Task: estimate the CHGNet 0.3.0 (machine-learned potential) result for NaLiMn₃O₆ [C2] (+1% uniaxial strain along [100]).
Answer: strain energy 0.416 meV/atom and uniaxial stress (tension positive) 1.231 GPa

Q: What does DFT-PBEsol give for ordered Ga₀.₅Al₀.₅N [P3m1] (+3% uniaxial strain along [0001])?
A: The strain energy is 10.39 meV/atom and the uniaxial stress (tension positive) is 10.37 GPa.

Task: estimate the MACE-MPA-0 (machine-learned potential) result for Ba₃ZrTi₂O₉ [P4/mmm] (+3% shear strain between [110] and [001]) (remark: doubtful: the cells may differ in a second way, such as a distortion that only some of them made, so their differences needn't come from the stated change).
Answer: strain energy -8.187 meV/atom

Q: What does PET-OMat-S (machine-learned potential) give for NiZnSe₂ [R-3m] (-0.8% biaxial strain in the (0001) plane)?
A: The strain energy is 0.796 meV/atom and the half-trace of the in-plane stress tensor (compression negative) is -0.930 GPa.

Q: What does PBE+D3(BJ) give for kochkarite (PbBi₄Te₇) (+0.75% biaxial strain in the (0001) plane)?
A: The strain energy is 0.697 meV/atom and the half-trace of the in-plane stress tensor (compression negative) is 0.465 GPa.

Q: What does EAM (force field) give for α-cobalt [P6₃/mmc] (+1% uniaxial strain along [0001])?
A: The strain energy is 0.991 meV/atom and the uniaxial stress (tension positive) is 2.817 GPa.

Task: estimate the DFT-PBEsol result for stannite-type copper cadmium tin sulfide (-1.2% biaxial strain in the (001) plane).
Answer: strain energy 1.533 meV/atom and half-trace of the in-plane stress tensor (compression negative) -0.916 GPa

Q: What does PET-OMat-S (machine-learned potential) give for AlBAsSb [R3m] (+1.5% biaxial strain in the (0001) plane, other dimensions held) (remark: doubtful: it relaxed to a cell whose proportions differ from the given one's by over 8%)?
A: The strain energy is 2.746 meV/atom and the half-trace of the in-plane stress tensor (compression negative) is 1.335 GPa.

Q: What does MACE-MPA-0 (machine-learned potential) give for a sheet of SnGeSe2 (+2.4% biaxial strain in its plane)?
A: The strain energy is 8.275 meV/atom and the mean in-plane stress (σxx + σyy)/2 (negative in compression) is 1.135 N/m.

Q: What does DFT-PBEsol give for ordered Si₂.₅Ge₀.₅N₄ [Pm] (-3% uniaxial strain along [100])?
A: The strain energy is 8.657 meV/atom and the uniaxial stress (tension positive) is -7.812 GPa.

Task: estimate the DFT-r2SCAN result for calcite-type GaBO3 [R-3c] (+3% biaxial strain in the (10-10) plane).
Answer: strain energy 17.65 meV/atom and half-trace of the in-plane stress tensor (compression negative) 10.31 GPa

Task: estimate the PET-OMat-S (machine-learned potential) result for Ga₃Al₃AsP₅ [P1] (+1.5% shear strain between [100] and [001]).
Answer: strain energy 0.875 meV/atom and shearing stress 0.878 GPa

Task: estimate the MACE-MPA-0 (machine-learned potential) result for Ru4PtCu4Al3 [Cm] (+2% biaxial strain in the (001) plane).
Answer: strain energy 5.691 meV/atom and half-trace of the in-plane stress tensor (compression negative) 2.455 GPa

Q: What does DFT (LDA) give for zirconium silicon sulfide (ZrSiS) [P4/nmm] (+0.5% biaxial strain in the (001) plane)?
A: The strain energy is 0.675 meV/atom and the half-trace of the in-plane stress tensor (compression negative) is 1.458 GPa.

Task: estimate the PET-OMAD-S (machine-learned potential) result for ZnCuRh4O8 [F-43m] (-1.2% biaxial strain in the (111) plane).
Answer: strain energy 1.771 meV/atom and half-trace of the in-plane stress tensor (compression negative) -2.225 GPa

Task: estimate the Stillinger-Weber (force field) result for HgZnSe2 [P3m1] (+1.2% uniaxial strain along [1-100]).
Answer: strain energy 0.820 meV/atom and uniaxial stress (tension positive) 0.884 GPa

Q: What does rigid-ion Morse (force field) give for zinc metastannate (ZnSnO₃) [C2/m] (-1% uniaxial strain along [010])?
A: The strain energy is 0.921 meV/atom and the uniaxial stress (tension positive) is -2.440 GPa.

Task: estimate the bond-order (force field) result for ordered CdSe₀.₅Te₀.₅ [P-4m2] (-2.4% biaxial strain in the (001) plane).
Answer: strain energy 5.705 meV/atom and half-trace of the in-plane stress tensor (compression negative) -1.304 GPa

Q: What does PET-OMat-S+D3(BJ) (machine-learned potential) give for Ga₅AlN₆ [P3m1] (-1.5% biaxial strain in the (0001) plane, other dimensions held)?
A: The strain energy is 7.521 meV/atom and the half-trace of the in-plane stress tensor (compression negative) is -7.411 GPa.

Task: estimate the PBE+D3 result for demicheleite-(Br) (bismuth sulfobromide) (-4.5% biaxial strain in the (100) plane, other dimensions held).
Answer: strain energy 32.52 meV/atom and half-trace of the in-plane stress tensor (compression negative) -4.753 GPa

Task: estimate the SevenNet-0 (machine-learned potential) result for nickel orthotellurate (Ni₃TeO₆) [R3] (-1% biaxial strain in the (0001) plane).
Answer: strain energy 1.704 meV/atom and half-trace of the in-plane stress tensor (compression negative) -2.554 GPa

Task: estimate the MACE-MPA-0 (machine-learned potential) result for GaAlO3 [Pmn21] (-1% biaxial strain in the (001) plane).
Answer: strain energy 1.351 meV/atom and half-trace of the in-plane stress tensor (compression negative) -1.494 GPa

Q: What does rigid-ion Morse (force field) give for Mg₄Zn₃O₇ [R3m] (-0.5% biaxial strain in the (0001) plane)?
A: The strain energy is 0.538 meV/atom and the half-trace of the in-plane stress tensor (compression negative) is -1.870 GPa.

Q: What does MACE-MPA-0 (machine-learned potential) give for Ba₂BiSbO₆ [R-3] (-0.8% biaxial strain in the (10-10) plane)?
A: The strain energy is 1.092 meV/atom and the half-trace of the in-plane stress tensor (compression negative) is -1.353 GPa.

Q: What does PET-OMat-S (machine-learned potential) give for Ge5SSeTe3 [Cm] (+1% uniaxial strain along [010])?
A: The strain energy is 0.356 meV/atom and the uniaxial stress (tension positive) is 0.463 GPa.

Task: estimate the PET-OMAD-S+D3(BJ) (machine-learned potential) result for Ga4TeSe3 [P3m1] (-1.5% uniaxial strain along [1-100]).
Answer: strain energy 1.305 meV/atom and uniaxial stress (tension positive) -1.184 GPa

Task: estimate the DFT-PBE result for ordered Cd₀.₅Zn₀.₅O [P3m1] (+1.2% biaxial strain in the (0001) plane).
Answer: strain energy 1.494 meV/atom and half-trace of the in-plane stress tensor (compression negative) 1.319 GPa

Q: What does MACE-MPA-0 (machine-learned potential) give for ordered BTa₀.₅Nb₀.₅O₄ [I-4m2] (+1% uniaxial strain along [110])?
A: The strain energy is 0.593 meV/atom and the uniaxial stress (tension positive) is 2.080 GPa.

Q: What does MACE-MPA-0 (machine-learned potential) give for WCr₃O₈ [Pm] (-1% biaxial strain in the (001) plane)?
A: The strain energy is 1.331 meV/atom and the half-trace of the in-plane stress tensor (compression negative) is -1.871 GPa.

Q: What does MACE-MPA-0 (machine-learned potential) give for In2PAs [R3m] (-2.4% biaxial strain in the (11-20) plane)?
A: The strain energy is 10.95 meV/atom and the half-trace of the in-plane stress tensor (compression negative) is -2.612 GPa.

Q: What does CHGNet 0.3.0 (machine-learned potential) give for Ni3In2Bi2 [C2/m] (+3% biaxial strain in the (100) plane)?
A: The strain energy is 6.047 meV/atom and the half-trace of the in-plane stress tensor (compression negative) is 1.585 GPa.

Task: estimate the WC result for ordered Zr₀.₅Ti₀.₅H₂ [C2/m] (-3% biaxial strain in the (001) plane) (remark: doubtful: it includes the strain energy of another functional's geometry).
Answer: strain energy 1.543 meV/atom